DFT results

Within DFT (r2SCAN), Rh2BaSb2 (space group P4/nmm) is found to have a spectral reflectance R(λ) at 450 nm of 35 %, a spectral reflectance R(λ) at 550 nm of 46 %, a spectral reflectance R(λ) at 633 nm of 48 % and a spectral reflectance R(λ) at 650 nm of 48 %.
Within DFT (r2SCAN), Rh2Mg3Sr2 (space group C2/m) is found to have a spectral reflectance R(λ) at 450 nm of 53 %, a spectral reflectance R(λ) at 550 nm of 55 %, a spectral reflectance R(λ) at 633 nm of 58 % and a spectral reflectance R(λ) at 650 nm of 59 %.
Within r2SCAN+rVV10, GaLa3N (space group Pm-3m) is found to have a spectral reflectance R(λ) at 450 nm of 54 %, a spectral reflectance R(λ) at 550 nm of 52 %, a spectral reflectance R(λ) at 633 nm of 59 % and a spectral reflectance R(λ) at 650 nm of 60 %.
Al3Hf2Mg (space group P6_3/mmc) was studied in DFT (r2SCAN), where its spectral reflectance R(λ) at 450 nm equals 54 %, its spectral reflectance R(λ) at 550 nm equals 56 %, its spectral reflectance R(λ) at 633 nm equals 57 % and its spectral reflectance R(λ) at 650 nm equals 57 %.
GaMoNbC (space group P-3m1) was studied in DFT (r2SCAN), where its spectral reflectance R(λ) at 450 nm equals 50 %, its spectral reflectance R(λ) at 550 nm equals 46 %, its spectral reflectance R(λ) at 633 nm equals 47 % and its spectral reflectance R(λ) at 650 nm equals 50 %.
Zr3Tc2Al (space group P4/mmm) was studied in DFT (r2SCAN), where its spectral reflectance R(λ) at 450 nm equals 58 %, its spectral reflectance R(λ) at 550 nm equals 56 %, its spectral reflectance R(λ) at 633 nm equals 53 % and its spectral reflectance R(λ) at 650 nm equals 53 %.
Ga9Pt2Ho3 (space group Immm) was studied in DFT (r2SCAN), where its spectral reflectance R(λ) at 450 nm equals 56 %, its spectral reflectance R(λ) at 550 nm equals 56 %, its spectral reflectance R(λ) at 633 nm equals 57 % and its spectral reflectance R(λ) at 650 nm equals 57 %.
IrRhCo (space group Imm2) was studied in DFT (r2SCAN), where its spectral reflectance R(λ) at 450 nm equals 73 %, its spectral reflectance R(λ) at 550 nm equals 73 %, its spectral reflectance R(λ) at 633 nm equals 72 % and its spectral reflectance R(λ) at 650 nm equals 72 %.
Al3PtSc3Si2 (space group P-62m) was studied in DFT (r2SCAN), where its spectral reflectance R(λ) at 450 nm equals 50 %, its spectral reflectance R(λ) at 550 nm equals 54 %, its spectral reflectance R(λ) at 633 nm equals 49 % and its spectral reflectance R(λ) at 650 nm equals 49 %.
Ir2Zn6Ga (space group C2/m) was studied in DFT (r2SCAN), where its spectral reflectance R(λ) at 450 nm equals 49 %, its spectral reflectance R(λ) at 550 nm equals 50 %, its spectral reflectance R(λ) at 633 nm equals 50 % and its spectral reflectance R(λ) at 650 nm equals 50 %.
CuPt2Pd2 (space group R-3m) was studied in DFT (r2SCAN), where its spectral reflectance R(λ) at 450 nm equals 61 %, its spectral reflectance R(λ) at 550 nm equals 70 %, its spectral reflectance R(λ) at 633 nm equals 73 % and its spectral reflectance R(λ) at 650 nm equals 73 %.
Within DFT (r2SCAN), AuPdYCa (space group F-43m) is found to have a spectral reflectance R(λ) at 450 nm of 33 %, a spectral reflectance R(λ) at 550 nm of 52 %, a spectral reflectance R(λ) at 633 nm of 60 % and a spectral reflectance R(λ) at 650 nm of 60 %.
Sc4MgPtCu2 (space group R-3m) was studied in DFT (r2SCAN), where its spectral reflectance R(λ) at 450 nm equals 40 %, its spectral reflectance R(λ) at 550 nm equals 51 %, its spectral reflectance R(λ) at 633 nm equals 51 % and its spectral reflectance R(λ) at 650 nm equals 52 %.
Within DFT (r2SCAN), Au2Cu3Ge (space group Cmmm) is found to have a spectral reflectance R(λ) at 450 nm of 60 %, a spectral reflectance R(λ) at 550 nm of 65 %, a spectral reflectance R(λ) at 633 nm of 70 % and a spectral reflectance R(λ) at 650 nm of 71 %.
GaInPt5 (space group P4/mmm) was studied in DFT (r2SCAN), where its spectral reflectance R(λ) at 450 nm equals 62 %, its spectral reflectance R(λ) at 550 nm equals 60 %, its spectral reflectance R(λ) at 633 nm equals 58 % and its spectral reflectance R(λ) at 650 nm equals 58 %.
InAuTi2 (space group P4/mmm) was studied in DFT (r2SCAN), where its spectral reflectance R(λ) at 450 nm equals 44 %, its spectral reflectance R(λ) at 550 nm equals 46 %, its spectral reflectance R(λ) at 633 nm equals 48 % and its spectral reflectance R(λ) at 650 nm equals 49 %.